{"formula": "Ga3Al2P5", "sg": "R3m", "xc": "PBEsol", "remark": "doubtful: it includes the strain energy of another functional's geometry", "ΔHf [eV/atom]": -0.47}